Calculated properties

* Mo (110), bare, reaction Ru(tmm)(CO)3 → Ru(tmm)(CO)3* (between the inhibitors; Ru(tmm)(CO)3 = tricarbonyl(trimethylenemethane)ruthenium) at a full inhibitor layer of bis(dimethylamino)dimethylsilane (bound by SiMe2(NMe2)2 → SiC6H17N2* + ½ H2; 2.0 per nm²), 1.54 nm² cell, gas at 10 Pa: transition-state theory on r²SCAN+rVV10 (remark: not checked against measurements; from a constrained structure, not a true saddle; the inhibitors move aside, over an unknown barrier; the top may be a constrained point on the way into the layer; with estimated vibrations) log10(r$_{net}$ / s⁻¹) per site at 150 °C, competing reactions neglected 1.7, log10(r$_{net}$ / s⁻¹) per site at 250 °C, competing reactions neglected 0.8, log10(r$_{net}$ / s⁻¹) per site at 350 °C, competing reactions neglected 0.3
* sinoite (disilicon dinitride oxide), C$_{\mathrm{N}}$, in its lowest form at each charge: HSEsol (remark: not checked against measurements) lowest diagonal component of the elastic dipole tensor in its principal axes, for charge state +1 and a Fermi level at the valence band edge (positive if it swells the crystal) -0.6 eV, intermediate principal component of the defect elastic dipole in charge state +1, Fermi energy at the valence-band maximum, positive for a defect that expands the host 1.0 eV, largest principal elastic dipole component, q = +1, Fermi level referenced to and set at the VBM (positive sign for lattice dilation) 5.3 eV
* reaction TiCpCl* → TiCl* + (Cp)* on Si-terminated TiSi(210) (axes b < c < a): harmonic transition-state theory on RPBE//rev-vdW-DF2 (remark: DFT didn't follow the whole path) base-10 logarithm of the forward reaction rate constant in s⁻¹ at 200 °C -5.1, base-10 logarithm of the forward reaction rate constant in s⁻¹ at 300 °C -1.8, base-10 logarithm of the forward reaction rate constant in s⁻¹ at 400 °C 0.5, log10(k$_{rev}$/s⁻¹) at 300 °C, per site at unit coverages 10.2
* SiOCH, modeled as methylated amorphous SiO$_2$ with 2.8 Si-CH$_3$ and 1.4 OH per nm², N,N-dimethylaniline adsorbed, 1.45 nm² cell, gas at 10 Pa: transition-state theory on r²SCAN+rVV10 (remark: not checked against measurements; one patch of a glass that a learned potential made; the slab may have a lower form) lg θ$_{eq}$ for molecular adsorption at 250 °C, with no reactions considered -6.4
* clean amorphous InGaZnO$_4$, surface In atom (bonded to 4 O; 4.2 Å below the adsorbate-free surface's top heavy atom) beside reacted F2 (split into F (on Ga and Zn) and F (on Zn)), coverage 0.86 per nm²: PBEsol ΔSCF on r²SCAN+rVV10 geometries (remark: its lab check passed, but had no case like this; one small patch, and a learned potential made the glass; its calibration, in a metal, may not carry over; other products may be lower) In 3d5/2 BE (vs. E$_{vac}$ of the adsorbate-free surface, one-point calibration to experiment) 450.42 eV
* gas-phase dissociative ionization e⁻ + Cu(OEt) → Cu + OEt⁺ (rearranged) + 2 e⁻: CCSD(T)//ωB97X-D3(BJ) (remark: not checked against measurements) thermodynamic threshold energy at 0 K 9.04 eV
* the gas-phase reaction WCl4 → WCl3 + Cl: PBE0-D3(BJ) enthalpy of bond dissociation at 298 K 368.5 kJ mol⁻¹, reaction entropy change at 298 K, 1 bar 136 J/(mol K)
* Ti-doped polar orthorhombic Hf$_{0.5}$Zr$_{0.5}$O$_2$ (Pca2₁) with Ti on 6.25% of cation sites, (001) film at -2% biaxial strain, one quasi-random Hf15Zr15Ti2O64 cell, uniform polarization reversal through the tetragonal structure: r²SCAN+rVV10 (remark: not checked against measurements) energy barrier for polarization reversal 66.6 meV per formula unit, relative energy of the reversed state (initial state = 0, dopants not redistributed) 2.7 meV per formula unit, P$_s$ along c (ΔP/2) 61.5 μC cm⁻²
* amorphous form of In$_2$O$_3$, O atom (bonded to 4 In; 3.94 Å from the defect) at an O vacancy (charge +2; the missing O was bonded to 4 In; nearest metals In at 2.1 Å, In at 2.2 Å, In at 2.9 Å, In at 3.0 Å and In at 3.9 Å): r²SCAN (remark: such values missed their lab check; a learned potential made the glass) ¹⁷O QCC (C_Q) -1.97 MHz, asymmetry parameter η of the electric field gradient tensor 0.70
* monoclinic hafnium(IV) oxide, N$_{\mathrm{O}}$, on the O site with 4 Hf neighbours at a mean 2.20 Å, net spin 1 μB at charge 0 and 0 μB at charge -1, in a metastable form at charge 0: HSE06 (remark: one charge is never the lowest (negative U); the host also self-traps holes; such energies were too low in their lab check) vertical transition energy for radiative hole capture, initial charge state -1 0.36 eV, Franck-Condon photoionization energy for hole release from charge 0 2.75 eV
* clean silicon (100) surface with p(2×2) dimer buckling, band of the antisymmetric C-H stretch of CH3 bonded to Si (6 modes per cell) at the reacting site after the step SiMe3(NMe2) → SiMe3* + NMe2*, 1.2 nm² cell: GGA-PBEsol (remark: not checked against measurements; the product may have lower forms) infrared band strength per cell for out-of-plane polarisation 7.8 km/mol
* L12 NbRu$_3$, averaged over orientations, single crystal with fully diffuse surfaces: r²SCAN + a Boltzmann size-effect model (remark: not checked against measurements; its bulk resistivity comes from a calculation that missed its lab check) square-wire resistivity at 295 K and 5 nm linewidth 23.1 micro-ohm cm, square-wire resistivity at 295 K and 10 nm linewidth 17.9 micro-ohm cm, square-wire resistivity at 295 K and 20 nm linewidth 15.3 micro-ohm cm, square-wire resistivity at 295 K and 50 nm linewidth 13.8 micro-ohm cm
* HfF$_4$ (100), reaction Hf* + 4 F* + 2 SiI4(g) → Hf vacancy + HfF2I2(g) + 2 SiFI3(g) at a top Hf atom (originally bonded to 6 F), 1.52 nm² cell: HSE06-D3(BJ)//r²SCAN+rVV10 (remark: r2SCAN+rVV10 missed its lab check on which materials etch) overall reaction energy, normalised to the number of atoms removed 2.93 eV
* the reaction Ru(C2H5)Cp(CO)* → Ru(C2H5)(Cp)* + CO* on Ru(10-11): rev-vdW-DF2 (remark: the barrier may be far too high, as the path may not begin at the reactant's lowest pose; the path may not begin at the reactant's pose) r(Ru···C) of the scissile bond in the transition structure 2.44 Å, transition-state imaginary-mode wavenumber with immobile slab atoms, sign dropped 147 cm-1, q$_{Bader}$(ads) at the TS -0.26 e, ΔE$_{ZPE}$‡ for the forward reaction 0.02 eV
* the gas-phase reaction Sb(OiPr)3 → Sb(OH)(OiPr)2 + propene: PBE0-D3(BJ) magnitude of the imaginary frequency at the transition state 1672 cm-1, R$_{TS}$(C-H) for bond breaking 1.300 Å, R$_{TS}$(O-C) for bond breaking 2.071 Å, TS O-H bond distance (bond being made) 1.358 Å
* gaseous AlH2(OiPr), name: dihydrido(isopropoxo)aluminium: CCSD(T)//ωB97X-D3(BJ) (remark: not checked against measurements) first vertical ionization energy 10.49 eV, IP_ad 9.64 eV, EA_ad 0.15 eV, anion VDE 0.93 eV
* α-aluminum(III) oxide, V$_{\mathrm{O}}$–H$_{\mathrm{i}}$ center, charge 0, spin 1/2, about C1 symmetry, nucleus: O with 4 Al at 1.85 to 1.96 Å, 1.87 Å from the atom with the most spin: r²SCAN on HSE06 geometries (remark: this charge is never the stable one) e²qQ/h for ¹⁷O 2.23 MHz, integrated spin magnetization in the atom's Voronoi volume 0.029 electrons
* stack of MoS2, WS2 and WS2 (bottom to top) in AbA BaB CbC stacking, sites lettered from the bottom, anions in capitals, strained to a common lattice: LDA (remark: not checked against measurements; the LDA lacks long-range dispersion) layer-layer binding energy per vdW interface 12.44 meV/Å²
* gaseous NiCl2(py), name: dichloro(pyridine)nickel: ωB97M-V//ωB97X-D3(BJ) (remark: not checked against measurements) first vertical ionization energy 9.90 eV, VEA 1.82 eV, EA_ad 1.93 eV, anion VDE 2.06 eV
* the gas-phase reaction Al(CH3CH(CH3)O)(CH3)2 + Si(NH2)4 → Al(NHSi(NH2)3)(CH3)2 + CH3CH(CH3)OH, second reactant: a molecular model of an amino group; surface modeled: silicon nitride: ωB97X-D3(BJ) H-O bond length in the second product (bond formed by the reaction) 0.96 Å, H–O Mayer bond order in the second product (new bond) 0.98
* Ge(001)-(2×1):Cl, neutral Sn atom on Ge's site, 1.28 nm² cell: RPBE//r²SCAN+rVV10 (remark: r2SCAN+rVV10 missed its lab check) layer-9-to-layer-6 segregation energy, negative values favour segregation -0.01 eV
* PdCl(g) + e⁻ → Pd⁻(g) + Cl(g): r²SCAN-D4//ωB97X-D3(BJ) (remark: not checked against measurements) thermodynamic threshold energy at 0 K 2.45 eV
* a 3-layer stack of InSe in AbbA BccB AbbA stacking, sites lettered from the bottom, anions in capitals, doped by two symmetric gates, carriers at 300 K, atoms held fixed, steps are vacuum above minus below, each extrapolated to the plane midway between the outermost atoms: rev-vdW-DF2 (remark: the same calculation in r2SCAN+rVV10 missed its lab check) electrostatic potential difference across the stack at an electron concentration of 3×10¹³ cm⁻² 0.0 mV
* regular Al-O bond near the interface of Al2O3 on As-terminated In0.5Ga0.5As(001), 1.0 Å into the amorphous Al2O3 from interface 1, the upper As-terminated (001) face of In0.5Ga0.5As against Al2O3, total charge 0, reaction: Al-O + H2O → Al-OH + H-O: r²SCAN (remark: one path at one site in one model; the bonds that change differ from those named; the reactants have a lower arrangement; not checked against measurements) forward energy barrier 1.00 eV, reaction energy, ΔE -1.72 eV
* clean Si(001)-(2×1) surface with a nearby Ge atom in the nearest equivalent top site without a bond to the reaction site, reaction SiH3CH3(g) → SiH2CH3* + H* (dissociative adsorption) at the two atoms of one dimer (bare Si and bare Si), 2.36 nm² cell: RPBE//r²SCAN+rVV10 (remark: r2SCAN+rVV10 missed its lab check on barriers) transition-state energy relative to the adsorbed state 0.25 eV, ΔE‡ measured from the infinitely separated reactants 0.29 eV, reverse activation energy 1.92 eV, E$_a$,overall (largest energy increase from any state to a later one) 0.29 eV
* reaction CH$_2$C(CH$_2$)NC(CH$_2$)N* → CH$_2$C(CH$_2$)N* + CH$_2$CN* on Ni-terminated δ-Ni$_2$Si(100) (axes b < a < c): r²SCAN+rVV10//rev-vdW-DF2 (remark: the same calculation in rev-vdW-DF2 missed its lab check) activation energy from the adsorbed reactant 1.03 eV
* inward diffusion of B at the ferromagnetic Co(0001) surface, 2.1 B atoms/nm², from its most stable site up to 2.15 Å deep to that 2.15 to 4.3 Å deep: r²SCAN+rVV10 + harmonic transition-state theory on rescaled rev-vdW-DF2 geometries and vibrations (remark: not checked against measurements; a lower route may have been missed) log₁₀[k(200 °C)/s⁻¹] -8.7, log₁₀[k(300 °C)/s⁻¹] -4.9, log₁₀[k(400 °C)/s⁻¹] -2.3
* InP (F-43m) with C on 3.12% of the P sites (6.1×10²⁰ cm⁻³), periodic array of neutral dopants, at the undoped r2SCAN+rVV10 lattice: r²SCAN (remark: the same calculation in HSE06 missed its lab check) spin-orbit-induced change in the Drude effective mass of the dopant-free host with the same number of holes in rigid bands 7 %
* 4H-carborundum, Al$_{\mathrm{Si}}$, in its lowest form at each charge: DD-r²SCAN (remark: not checked against measurements) trap level E$_t$ − E$_v$ (0/−1) 0.37 eV, pressure coefficient of ε(0/-1) − E$_V$ 1 meV/GPa, pressure coefficient of E$_C$ − ε(0/-1) 2 meV/GPa [measured: SiC (4H, P63mc): defect level above the valence band = 0.24 eV (for Al, acceptor, activation energy, approximate)]
* reaction TiCpNCl3* → TiCpNCl2* + Cl* on N/Ti-terminated TiN(100): harmonic transition-state theory on r²SCAN+rVV10//rev-vdW-DF2 (remark: the same calculation in rev-vdW-DF2 missed its lab check on barriers) base-10 logarithm of the forward reaction rate constant in s⁻¹ at 200 °C 8.1, base-10 logarithm of the forward reaction rate constant in s⁻¹ at 300 °C 9.0, base-10 logarithm of the forward reaction rate constant in s⁻¹ at 400 °C 9.6, log10(k$_{rev}$/s⁻¹) at 300 °C, per site at unit coverages 7.5
* amorphous In-Ga-Zn-O (In:Ga:Zn = 3:1:2), H atom (of a hydroxyl; nearest O at 0.988 and 1.72 Å; its O has In at 2.11 Å (which has 5 O), In at 2.14 Å (6 O)) at interstitial H (charge +1; as a hydroxyl; nearest metals In at 2.4 Å, In at 2.6 Å, In at 2.8 Å, In at 2.9 Å and In at 3.4 Å): r²SCAN (remark: such values missed their lab check, which had only other elements; a learned potential made the glass) ²H quadrupolar coupling constant (C_Q) 0.224 MHz, asymmetry parameter η of the electric field gradient tensor 0.08
* (110)-oriented rutile SnO$_2$ with a bare surface, reaction Sn(OCH3)* + CH3OH(g) → Sn(OCH3)2* + H* (on O) at a top Sn atom (originally bonded to 5 O), 1.29 nm² cell: r²SCAN+rVV10 (remark: not checked against measurements; a state may be metastable; sensitive to the slab's thickness) ligand-uptake reaction energy -0.05 eV